Simulation summary

We ran r2SCAN+rVV10 shifted to the HSE06 gap on C17H14CoN2O4 in P-1 and found that its n(0) is 1.83, its ion-clamped dielectric constant is 3.36, its 589 nm refractive index is 1.89, its static electronic birefringence is 0.400, its birefringence at a wavelength of 589 nm is 0.470 and its Abbe number (νd) is 17.
We ran r2SCAN+U shifted to the HSE06 gap on Cu1 Mg30 Mn1 O32 in P4/mmm, tetragonal and found that its n(0) is 1.73, its ion-clamped dielectric constant is 2.98, its 589 nm refractive index is 1.96, its static electronic birefringence is 0.069, its birefringence at a wavelength of 589 nm is 0.382 and its direct absorption onset at α = 1 μm⁻¹ is 2.23 eV.
When Sr4FeMoO8 in C2/m is calculated with r2SCAN+U shifted to the HSE06 gap, the n(0) is 2.15, the ion-clamped dielectric constant is 4.63, the 589 nm refractive index is 2.38, the static electronic birefringence is 0.031, the birefringence at a wavelength of 589 nm is 0.349 and the direct absorption onset at α = 1 μm⁻¹ is 2.25 eV.
We ran r2SCAN+U shifted to the HSE06 gap on F4 Fe3 O2 in Pm, monoclinic and found that its n(0) is 1.93, its ion-clamped dielectric constant is 3.74, its 589 nm refractive index is 2.12, its static electronic birefringence is 0.197, its birefringence at a wavelength of 589 nm is 0.383 and its direct absorption onset at α = 1 μm⁻¹ is 2.14 eV.
When Ca2 Ir1 Li3 O6 in C2/m, monoclinic is calculated with r2SCAN shifted to the HSE06 gap, the n(0) is 2.15, the ion-clamped dielectric constant is 4.61, the 589 nm refractive index is 1.28, the static electronic birefringence is 0.087, the birefringence at a wavelength of 589 nm is 0.841 and the direct absorption onset at α = 1 μm⁻¹ is 1.82 eV.
We ran r2SCAN+rVV10 shifted to the HSE06 gap on C32H26N2O12 in P-1 and found that its n(0) is 1.92, its ion-clamped dielectric constant is 3.67, its 589 nm refractive index is 1.84, its static electronic birefringence is 0.410, its birefringence at a wavelength of 589 nm is 1.014 and its direct absorption onset at α = 1 μm⁻¹ is 1.64 eV.
We ran r2SCAN shifted to the HSE06 gap on Sr2NH in Fd-3m and found that its n(0) is 2.21, its ion-clamped dielectric constant is 4.89, its 589 nm refractive index is 2.40, its direct absorption onset at α = 1 μm⁻¹ is 2.61 eV, its calculated absorption edge offset above Eg is 0.10 eV and its direct absorption onset at α = 10 μm⁻¹ is 3.17 eV.
We ran r2SCAN+rVV10 shifted to the HSE06 gap on As4 Cd1 In2 Si1 in I-42m, tetragonal and found that its n(0) is 3.33, its ion-clamped dielectric constant is 11.1, its 589 nm refractive index is 3.99, its static electronic birefringence is 0.001, its birefringence at a wavelength of 589 nm is 0.092 and its direct absorption onset at α = 1 μm⁻¹ is 1.09 eV.
We ran r2SCAN shifted to the HSE06 gap on O2 Sc2 Se1 in Fddd, orthorhombic and found that its n(0) is 2.50, its ion-clamped dielectric constant is 6.23, its 589 nm refractive index is 2.64, its static electronic birefringence is 0.184, its birefringence at a wavelength of 589 nm is 0.228 and its Abbe number (νd) is 14.
When Ag1 Cu1 Ga2 Se4 in I-4, tetragonal is calculated with r2SCAN shifted to the HSE06 gap, the n(0) is 2.79, the ion-clamped dielectric constant is 7.76, the 589 nm refractive index is 3.07, the static electronic birefringence is 0.020, the birefringence at a wavelength of 589 nm is 0.099 and the direct absorption onset at α = 1 μm⁻¹ is 1.43 eV.
We ran r2SCAN+rVV10 shifted to the HSE06 gap on BiAlS3 in P21/c and found that its n(0) is 2.73, its ion-clamped dielectric constant is 7.45, its 589 nm refractive index is 2.97, its static electronic birefringence is 0.234, its birefringence at a wavelength of 589 nm is 0.330 and its Abbe number (νd) is 8.6.
When Ca4H6O in P42/nmc is calculated with r2SCAN shifted to the HSE06 gap, the n(0) is 1.81, the ion-clamped dielectric constant is 3.27, the 589 nm refractive index is 1.86, the static electronic birefringence is 0.011, the birefringence at a wavelength of 589 nm is 0.013 and the Abbe number (νd) is 21.